Calculated properties

Formula; System; Theory; Remark; Result
Mo(110) with 3.6×10¹⁴ Cl/cm² on its terrace; etch step *MoCl2 + *Cl → MoCl3(g) (the Mo is an adatom, and takes Cl from the terrace), 1.12 nm² cell; RPBE//r2SCAN+rVV10; "not checked against measurements; a higher saddle may lie on the way; other bonds change too"; "activation barrier 1.30 eV; reverse barrier (from the adsorbed products) 0.05 eV"
AlSb; Cu interstitial; HSE06; "a lower state may be missing; a further charge may be stable; this method missed its lab check"; highest stable charge 1 e